Computed values

NiSi(010) surface step HN(CH3)2(ad) → N(CH3)2(ad) + H(ad) (Ni/Si-terminated, cell edges b < a < c) by harmonic transition-state theory on optB88-vdW//rev-vdW-DF2 (remark: the same calculation in rev-vdW-DF2 missed its lab check on barriers) => log10 of the forward rate coefficient in s⁻¹ at 200 °C 8.4, log10 of the forward rate coefficient in s⁻¹ at 300 °C 9.2, log10 of the forward rate coefficient in s⁻¹ at 400 °C 9.7, log10(k_rev/s⁻¹) at 300 °C, per site at unit coverages 6.2, log10 of the reaction probability per gas-surface collision at 300 °C 0.0
zinc-blende AlAs [F-43m], Ti on Al's site, net spin 0 μB at charge +1 and 1 μB at charge 0 by DD-r2SCAN + one-dimensional multiphonon theory with HSE06 coupling (remark: other routes probably dominate; such values missed their lab check badly, and real capture can be far faster) => hole capture cross-section σp at 300 K via direct multiphonon emission, defect charge q = 0 before capture 7.8e-24 cm²